DFT results

| Compound | Space group | Method | Result |
|---|---|---|---|
| NaSr3Mn4O12 | P-3m1 | r2SCAN | site magnetic moment (max.) 2.30 Bohr magnetons; magnetization 0.00 T; absolute DOS spin polarization at EF 0.00 %; magnetic energy difference ΔE = E_other − EFM (lowest-energy other order) -92 meV per magnetic atom |
| Ti3CuBi | P4/nmm | r2SCAN | site magnetic moment (max.) 0.95 Bohr magnetons; magnetization 0.00 T; absolute DOS spin polarization at EF 0.00 % |
| Yb3MnCo4Ni | Imma | r2SCAN | site magnetic moment (max.) 3.40 Bohr magnetons; magnetization 0.80 T; absolute DOS spin polarization at EF 80 %; magnetic energy difference ΔE = E_other − EFM (lowest-energy other order) 41 meV per magnetic atom |
| LiFe7Co16Sn7P | F-43m | r2SCAN | site magnetic moment (max.) 3.16 Bohr magnetons; magnetization 1.19 T; absolute DOS spin polarization at EF 100 %; magnetic energy difference ΔE = E_other − EFM (lowest-energy other order) 127 meV per magnetic atom |